Simulation summary

compound  case  method  remark  core-level C 1s binding-energy shift (relative to C bonded to 2 H and 2 C in gaseous butanal, 1.50 and 1.52 Å from its heavy neighbours) [eV]
amorphous SiO2 with 4.1 F per nm²  C atom (in C4H8O; bonded to 2 H and 2 C; one of 2 alike) of reacted butanal (inserted into a surface Si-O bond), coverage 0.69 per nm²  HSE06 ΔSCF on r2SCAN+rVV10 geometries  not checked against measurements; one small patch, and a learned potential made the glass; the surface is metastable, as it has a lower form; other products may be lower  -0.79